Simulation summary

monoclinic HfO2, ruthenium substitutional on hafnium, total magnetization (μB): 3 for q = +1, 2 for q = 0 | r2SCAN meta-GGA (remark: such barriers missed their lab check, and real ones can be far lower) | Marcus barrier for electron capture in charge state +1: 2.20 eV